First-principles data

Calculations on FeS (P4/nmm) (-2% strain applied along the [100] axis) with rVV10 (remark: without LO-TO splitting) yield an ω_max(Γ) of 398 1/cm.